Calculated properties

crystal  symmetry  method  result  measured
Tb<sub>7</sub>Cu<sub>3</sub>Te<sub>12</sub>  P1  r²SCAN  density 6.83 g/cm³; energy above competing phases 15 meV/atom  -
ScNb<sub>2</sub>O<sub>6</sub>  P2<sub>1</sub>/c  r²SCAN  density 5.05 g/cm³; energy above competing phases 41 meV/atom; cohesive energy 6.90 eV/atom  -
La3Pd4Zn4  Immm  r²SCAN  density 8.13 g/cm³; energy above competing phases -10 meV/atom; cohesive energy 3.82 eV/atom; states at Fermi level 0.49 per eV per atom  -
Pr<sub>2</sub>MnZrO<sub>6</sub>  P2<sub>1</sub>/c  r2SCAN+U  density 6.40 g/cm³; energy above competing phases -2 meV/atom  -
NiCu<sub>3</sub>  Cmmm  r²SCAN  density 9.24 g/cm³; energy above competing phases 61 meV/atom; cohesive energy 4.02 eV/atom; states at Fermi level 0.45 per eV per atom  -
KGaSb<sub>4</sub>  Pnma  r2SCAN+rVV10  density 5.08 g/cm³; energy above competing phases -27 meV/atom; cohesive energy 2.83 eV/atom  -
Nd<sub>2</sub>SnTe  I4<sub>1</sub>/amd  HSE06  density 6.84 g/cm³; energy above competing phases 4 meV/atom  -
Sr<sub>2</sub>NiNbO<sub>6</sub>  I4/m  r²SCAN  density 5.86 g/cm³; energy above competing phases 4 meV/atom; cohesive energy 5.84 eV/atom; states at Fermi level 0.10 per eV per atom  -
YPtGa  Pnma  r²SCAN  density 10.07 g/cm³; energy above competing phases -74 meV/atom; cohesive energy 5.42 eV/atom; states at Fermi level 0.52 per eV per atom  -
Cd<sub>4</sub>ZnS<sub>5</sub>  Cmc2<sub>1</sub>  r2SCAN+rVV10  density 4.72 g/cm³; energy above competing phases 4 meV/atom; cohesive energy 3.06 eV/atom  -
inverse Heusler Fe<sub>2</sub>CoGe  -  r²SCAN  density 8.78 g/cm³; energy above competing phases 48 meV/atom; cohesive energy 4.57 eV/atom; states at Fermi level 0.68 per eV per atom  -
In<sub>5</sub>Se<sub>5</sub>Br  Pmn2<sub>1</sub>  r2SCAN+rVV10  density 5.91 g/cm³; energy above competing phases 5 meV/atom; cohesive energy 3.25 eV/atom  -
BaTiF<sub>6</sub>  R-3m  r2SCAN+U+rVV10  density 4.42 g/cm³; energy above competing phases -98 meV/atom  -
CuBC4N4  P-43m  r²SCAN  density 1.90 g/cm³; energy above competing phases 492 meV/atom; cohesive energy 5.76 eV/atom  density 1.94 g/cm³ (experimental density, not X-ray)
Li2Fe3F8  P4332  r2SCAN+U  density 3.58 g/cm³; energy above competing phases 43 meV/atom  -
CsCl-type ScRu  -  r²SCAN  density 7.45 g/cm³; energy above competing phases -34 meV/atom; cohesive energy 5.72 eV/atom; states at Fermi level 0.76 per eV per atom  density 7.4 g/cm³ (B2)
tetradymite Bi<sub>2</sub>Te<sub>2</sub>S  -  r2SCAN+rVV10  density 7.34 g/cm³; energy above competing phases -11 meV/atom; cohesive energy 2.98 eV/atom  density 7.3 g/cm³ (tetradymite, natural mineral)
Ba4O3  R-3m  r2SCAN+rVV10  density 5.49 g/cm³; energy above competing phases 45 meV/atom; cohesive energy 4.86 eV/atom; states at Fermi level 0.40 per eV per atom  -
Cs<sub>2</sub>Cu<sub>2</sub>TiSe<sub>4</sub>  P4<sub>2</sub>/mcm  r2SCAN+rVV10  density 5.20 g/cm³; energy above competing phases -61 meV/atom; cohesive energy 3.99 eV/atom  -
PrAlGe  I4<sub>1</sub>md  r²SCAN  density 5.87 g/cm³; energy above competing phases -70 meV/atom; states at Fermi level 0.06 per eV per atom  -
Sc<sub>2</sub>GeTe<sub>4</sub>  I-42d  r2SCAN+rVV10  density 5.40 g/cm³; energy above competing phases 121 meV/atom; cohesive energy 4.14 eV/atom  -
PbHgSe  Cmme  LDA  density 10.32 g/cm³; energy above competing phases 60 meV/atom; states at Fermi level 0.10 per eV per atom  -
Mn<sub>3</sub>Co<sub>3</sub>Ga<sub>2</sub>  Pmmm  r²SCAN  density 7.82 g/cm³; energy above competing phases 40 meV/atom; cohesive energy 3.89 eV/atom; states at Fermi level 0.53 per eV per atom  -
Gd2WO6  P212121  r2SCAN+U  density 8.14 g/cm³; energy above competing phases 9 meV/atom  -
BaAu<sub>2</sub>SnS<sub>4</sub>  C222<sub>1</sub>  r2SCAN+rVV10  density 6.40 g/cm³; energy above competing phases -11 meV/atom; cohesive energy 4.09 eV/atom  density 6.34 g/cm³ (orthorhombic, calculated from lattice parameters)
Cu<sub>2</sub>Al  Cmcm  r²SCAN  density 6.95 g/cm³; energy above competing phases 6 meV/atom; cohesive energy 4.02 eV/atom; states at Fermi level 0.28 per eV per atom  -
C49 HfSi<sub>2</sub>  -  r2SCAN+rVV10  density 8.08 g/cm³; energy above competing phases -2 meV/atom; cohesive energy 6.03 eV/atom; states at Fermi level 0.20 per eV per atom  density 8030 kg/m³ (C49)
CuGa<sub>3</sub>As<sub>2</sub>Se<sub>2</sub>  P-4m2  r2SCAN+rVV10  density 5.47 g/cm³; energy above competing phases 10 meV/atom; cohesive energy 3.59 eV/atom  -
YCu<sub>2</sub>  Imma  r²SCAN  density 6.76 g/cm³; energy above competing phases -16 meV/atom; cohesive energy 4.22 eV/atom; states at Fermi level 0.60 per eV per atom  -
ScZr<sub>2</sub>In  P4/mmm  r²SCAN  density 6.33 g/cm³; energy above competing phases 40 meV/atom; cohesive energy 4.74 eV/atom; states at Fermi level 0.89 per eV per atom  -
cubic double perovskite Rb2NaBiF6  -  r²SCAN  density 4.74 g/cm³; energy above competing phases 16 meV/atom; cohesive energy 3.85 eV/atom  -
Li<sub>2</sub>ZnSiS<sub>4</sub>  Pc  r²SCAN  density 2.52 g/cm³; energy above competing phases -26 meV/atom; cohesive energy 3.82 eV/atom  -